First-principles data

When ZrCu<sub>2</sub>Ga (10-10) in P6<sub>3</sub>/mmc, #194 (3.6 Å film) is calculated with r2SCAN, the density of states within about 0.2 eV of the Fermi level is 0.844 states/eV per atom.
We ran HSEsol on Ag3Al7 in C2/m and found that its density of states within about 0.2 eV of the Fermi level is 0.266 states/eV per atom.
When Mg<sub>3</sub>NiIn<sub>3</sub>Ge<sub>2</sub> (10-10) in P-62m, #189 (6.3 Å film) is calculated with HSE06, the density of states within about 0.2 eV of the Fermi level is 0.373 states/eV per atom.
We ran HSE03 on a (10-10) film of CoPt (about 9 Å thick, with Al for the outermost Pt) and found that its density of states within about 0.2 eV of the Fermi level is 0.389 states/eV per atom, its spin polarisation near the Fermi level is -13.77 % and its largest spin moment on one atom is 2.332 μB.